DFT results

At the r2SCAN meta-GGA level, a substitutional silicon impurity at the nitrogen site (Si_N) (next to 4 In and 2 Y) in cubic YIn3N4 (Pm-3m, #221) (1 of 16 replaced) shows a density of states within about 0.4 eV of the Fermi level of 0.165 states/eV per atom.
According to PBE0@PBE, the (11-20) surface plane of rhombohedral BaCaF4 (R-3m, #166) (6.2 Å thick) has an electron affinity of 0.49 eV.
At the r2SCAN meta-GGA level, a neutral As vacancy (next to 2 Ga and 2 In) in InGa2AlAs4 (P-4m2) (64-atom cell) shows a mean outward shift of the defect site's first shell of neighbours of -0.207 Å and a largest shift of a host atom of 0.560 Å.
At the PBEsol+D3(BJ) level, InN (F-43m) shows a shear modulus (Hill average) of 51.73 GPa, a Young's modulus (Hill average) of 138.6 GPa, an elastic constant C11 of 179.7 GPa, an elastic constant C12 of 126.1 GPa, an elastic constant C44 of 80.16 GPa and a Poisson's ratio (Hill average) of 0.340.